Computed values

## CoCuAuNi2 (Pmn21, #31), 2 + 2 superlattice
r2SCAN results
net moment: 0.63 μB per atom

## La2VWN4 (P4/mmm, #123), 1 + 1 superlattice
PBEsol results
volume: 13.6 Å³ per atom

## Ag2CuNiIn4 (P-6m2), 2 + 2 superlattice
PBEsol results
volume: 18.2 Å³ per atom

## TiNbIr2SiGe (P-6m2, #187), 2 + 2 superlattice
PBEsol results
volume: 14.7 Å³ per atom

## Ni4CuAu (P-3m1, #164), 1 + 1 superlattice
PBEsol results
density of states within about 0.4 eV of the Fermi level: 1.332 states/eV per atom
spin polarisation near the Fermi level: -56.18 %
largest spin moment on one atom: 0.556 μB

## LaCoInGaBi (Pmm2), 2 + 2 superlattice
PET-OMat-S (machine-learned potential) results
bulk modulus: 60 GPa

## Po3Bi2, ultrathin sheet, two layers, parallel, Po over a deeper Po
r2SCAN+D3(BJ) results
binding energy of the two layers: 0.399 J/m²

## PtPdNiAl (Pmmm, #47)
LDA results
remark: doubtful: it includes the strain energy of another functional's geometry
energy of formation: -0.63 eV per atom

## Cs2AuCuTeSe (C2/m, #12), 2 + 2 superlattice
PET-OMat-S+D3(BJ) (machine-learned potential) results
volume: 39.3 Å³ per atom

## Zr2Co2Pd (Immm, #71)
MGGAC results
density of states within about 0.4 eV of the Fermi level: 0.831 states/eV per atom

## PdAg2Se (Cmcm, #63)
WC results
density of states within about 0.4 eV of the Fermi level: 0.189 states/eV per atom

## Nb6GeSb (P-4m2, #115), 2 + 2 superlattice
PBEsol results
volume: 17.3 Å³ per atom